When double perovskite MgLa<sub>2</sub>TiO<sub>6</sub> (-0.8% uniaxial strain parallel to [100]) is calculated with DFT (PBEsol), the longest distance from La to its first shell of neighbours is 2.769 Å and the mean transverse strain is 0.272 %.
When LaMnCo (Imma) (-1.5% biaxial strain in the (001) plane) is calculated with DFT (PBE), the longest distance from La to its first shell of neighbours is 3.291 Å and the strain normal to the (001) plane is 1.860 %.
We ran DFT (PBEsol) on La2Ni2Ga3Al (Amm2) (-3% biaxial strain in the (010) plane) and found that its longest distance from La to its first shell of neighbours is 3.272 Å and its strain normal to the (010) plane is 1.796 %.
We ran DFT (PBE) on LaAlTa<sub>2</sub>S<sub>8</sub> (Cm, #8) (under biaxial strain of -3% in the (001) plane) and found that its longest distance from La to its first shell of neighbours is 3.104 Å and its strain normal to the (001) plane is 3.011 %.
When La2TiO5 (Pnma) (-2% uniaxial strain along [100]) is calculated with DFT (PBE), the longest distance from La to its first shell of neighbours is 2.581 Å and the mean transverse strain is 0.658 %.
When LaGaO<sub>3</sub> (Imma, #74) (+0.75% uniaxial strain parallel to [001]) is calculated with DFT (PBE), the longest distance from La to its first shell of neighbours is 2.515 Å and the mean transverse strain is -0.230 %.
When La<sub>2</sub>YAl<sub>3</sub>O<sub>9</sub> (Cmmm, #65) is calculated with DFT (PBE), the longest distance from La to its first shell of neighbours is 2.757 Å.
When La<sub>2</sub>BiSb<sub>3</sub> (Aem2, #39) (under biaxial strain of -2% in the (001) plane) is calculated with DFT (PBEsol), the longest distance from La to its first shell of neighbours is 3.461 Å and the strain normal to the (001) plane is 1.043 %.